RPBE on rescaled r²SCAN geometries run on orthorhombic TiSi (Pnma), unsupported 1.3-nm-thick nanosheet with (100) faces, made, atomic layers: 16, termination: Ti on Si (both faces), unrelaxed first interlayer spacing: 0.86 Å, temperature: 300 K, current direction: [010] (remark: not checked against measurements; very sensitive to the Fermi level) finished: σ/σ_bulk in the constant relaxation time approximation with τ = τ_bulk = 0.260
r²SCAN+rVV10 run on NH2/NH-terminated a-Si3N4 (4.3 NH2 nm⁻², 4.3 NH nm⁻²), etch step (*N)2SiF2 + HF(g) + NH3(g) → (*N)SiF3 + *NH + NH3(g) (HF breaking the Si-N back bond, with NH3 as the proton's relay; once the site has reacted with 1 HF), at the silicon atom that originally has 1.59 and 1.60 Å Si-F bonds and 1.71 and 1.73 Å Si-N bonds, losing the 1.71 Å bond, 1.16 nm² per cell (remark: its edge-sharing tetrahedra may be unusually reactive; one patch of a glass that a learned potential made; one site of one small amorphous model; the surface is metastable, as it has a lower form) finished: ΔE_ZPE (separated reactants → separated products) = 0.12 eV
DFT-PBEsol run on orthorhombic Pd3Be (Cmcm) (remark: not checked against measurements) finished: ρ₀λ product along a (constant mean free path approximation) = 8.82 ×10⁻¹⁶ Ω m², ρλ along the b axis at constant λ = 13.2 ×10⁻¹⁶ Ω m², ρλ along the c axis at constant λ = 15.6 ×10⁻¹⁶ Ω m², (ρ₀λ)_avg, average over transport directions, constant mean free path = 11.9 ×10⁻¹⁶ Ω m²
HSE06 on r²SCAN geometries run on amorphous In-Ga-Zn oxide (In:Ga:Zn = 3:2:1), O atom (bonded to 2 Ga and 1 Zn at 1.85 to 2.00 Å), defect-free, quenched sample 4 (remark: such values missed their lab check; a learned potential made the glass) finished: NQCC C_Q for ¹⁷O = 5.90 MHz
DD-r²SCAN run on monoclinic HfO2 (P21/c), C on O's site next to Si on Hf's site, on the O site with 4 Hf neighbours at a mean 2.20 Å, net spin 0 μB at charge 0 and 1 μB at charge -1 (remark: it has rearranged away from the named sites; one charge is never the lowest (negative U); a lower electronic state was found; one vibration describes it poorly; the carrier changes its orbital on the way; such barriers missed their lab check, and real ones can be far lower) finished: E_b (Marcus), electron capture, q = 0 = 0.02 eV
DFT-PBEsol run on cubic TiN (Fm-3m), type-B close-packed step edge with a triangular microfacet on the Ti-terminated (111) face, monolayer-high unreconstructed step from the (332) vicinal surface, terrace width 13.8 Å, most stable edge termination in PBEsol for μ midway between the elemental limits, lowest-coordinated edge atom Ti (CN 3), N excess of 0.67 atoms per step period over bulk plus terraces, for Ti with CN 4 (cutoff 2.53 Å) finished: displacement Δz from the ideal bulk site along the outward normal of the vicinal surface = -0.05 angstrom, mean bond strain with respect to the bulk crystal = -2.4 %, centroid of the occupied d-projected DOS with respect to E_F = -2.90 eV
RPBE on r²SCAN geometries run on cubic RuTi (Pm-3m), vacancy-assisted silicon migration, replacing ruthenium, with a ruthenium-site vacancy as its partner (remark: not checked against measurements; a structure wasn't relaxed in its final electronic state; an upper bound; activation energies built on it missed their lab check) finished: migration energy for three-dimensional diffusion = 3.77 eV, peak energy of the highest impurity–vacancy exchange step, measured from the most strongly bound impurity–vacancy pair = 2.16 eV
RPBE//rev-vdW-DF2 run on decomposition of IrCl(CO)3* to Ir(CO)3* + Cl* over Al/Ir-terminated IrAl(110) in the presence of coadsorbed CH3 (5.9 nm⁻²), slab area 1.02 × 10⁻¹⁴ cm² per cell (remark: the saddle has no imaginary mode on a rigid slab) finished: activation energy from the adsorbed reactant = 0.50 eV, E_a,app (from the gas-phase reactant) = 0.21 eV